GGA-PBEsol run on MgH2CdO2Cl2 [P3m1, no. 156] finished: min. optical phonon freq. at Γ (imag. as negative) = 31.33 cm-1, average high-frequency dielectric constant = 3.353, directionally averaged long-wavelength refractive index = 1.831, optical anisotropy Δn (ne − no) = -0.058
PET-MAD-S 1.6 (machine-learned potential) run on roquesite (copper indium sulfide), (100) in-plane biaxial strain of -3% finished: min. optical phonon freq. at Γ (imag. as negative) = 61.02 cm-1
BLYP run on Sr2ScLaIr [P4/mmm, no. 123] finished: min. optical phonon freq. at Γ (imag. as negative) = 52.48 cm-1
GGA-PBEsol run on Ru2AuAl3 [P4/mmm, no. 123] finished: min. optical phonon freq. at Γ (imag. as negative) = 77.49 cm-1, phonon contribution to the basal-plane electrical resistivity at 300 K = 6.112 micro-ohm cm, 300 K lattice-scattering resistivity along c = 8.396 micro-ohm cm, electronic mean free path ℓ at 300 K = 27.17 nm
r²SCAN+rVV10 run on GeNb3C3Sn [Pmm2], +1% biaxial strain in the (001) plane finished: min. optical phonon freq. at Γ (imag. as negative) = 42.37 cm-1
GGA-PBEsol run on Sr2Ge4Sb3As [Cm], on the lattice of Sr2Sn4Sb3As finished: min. optical phonon freq. at Γ (imag. as negative) = 23.45 cm-1
GGA-PBEsol run on Ba2CaAl [P4/mmm, no. 123] finished: min. optical phonon freq. at Γ (imag. as negative) = 66.99 cm-1, phonon contribution to the basal-plane electrical resistivity at 300 K = 51.03 micro-ohm cm, 300 K lattice-scattering resistivity along c = 115.6 micro-ohm cm, λep = 0.376, electronic mean free path ℓ at 300 K = 4.903 nm
PET-OMat-S (machine-learned potential) run on cubic BAs [F-43m], -1% biaxial strain in the (110) plane finished: min. optical phonon freq. at Γ (imag. as negative) = 693.1 cm-1, lattice thermal conductivity at 300 K, averaged over x, y and z = 1082 W/m-K, average lattice thermal conductivity of the isotopically pure crystal at 300 K = 1226 W/m-K; vs expt.: unstrained BAs (zincblende, F-43m): thermal conductivity = 1300 W/(m K) (single crystal, 298 K, nearly defect-free)
r²SCAN run on Y2Ge2O7 (yttrium pyrogermanate) [C2/m, no. 12], (001) in-plane biaxial strain of +2% (remark: doubtful: two programs disagree under PBEsol) finished: min. optical phonon freq. at Γ (imag. as negative) = 37.16 cm-1
SevenNet-l3i5 (machine-learned potential) run on NbRh [P4/mmm, no. 123], (100) in-plane biaxial strain of -0.8% finished: min. optical phonon freq. at Γ (imag. as negative) = 84.23 cm-1
GGA-PBEsol run on Ge4Si3C [Pm, no. 6], (100) in-plane biaxial strain of -1.2% finished: min. optical phonon freq. at Γ (imag. as negative) = 47.73 cm-1
GGA-PBEsol run on CaMgS2 [P4/mmm, no. 123] finished: min. optical phonon freq. at Γ (imag. as negative) = 113.9 cm-1, average high-frequency dielectric constant = 5.566, directionally averaged long-wavelength refractive index = 2.359, optical anisotropy Δn (ne − no) = -0.007